Simulation summary

1. GeV$_{16}$S$_{24}$ (P$\bar{1}$, No. 2): DFT (r2SCAN) magnetization M 0.00 μB/atom
2. Sc$_7$Ta$_2$N$_7$ (R3m, No. 160): DFT (r2SCAN) (remark: the magnetic order is undecided) magnetization M 0.03 μB/atom
3. MnCo4Al5 (P4/mmm): DFT (r2SCAN) shear modulus 112 GPa, modulus of elasticity in tension 269 GPa
4. copper tungstate (Cmmm, No. 65): r2SCAN+U shear modulus 62 GPa, modulus of elasticity in tension 156 GPa
5. RbY$_7$Te$_{20}$ (Cmcm, No. 63): DFT (PBEsol) formation energy from the elements -1.02 eV per atom
6. Hg$_5$Cd$_{41}$Te (P3, No. 143): r2SCAN+rVV10 formation energy from the elements 0.00 eV per atom
7. PdTa$_4$S$_8$ (P6$_3$/mmc, No. 194): DFT (r2SCAN) magnetization M 0.09 μB/atom
8. YMgGaO$_4$ (Pnma, No. 62), ion: Mn2+: r2SCAN+U, scaled to measurement photoluminescence (PL) emission energy of divalent manganese from r2SCAN with a Hubbard U correction 1.64 eV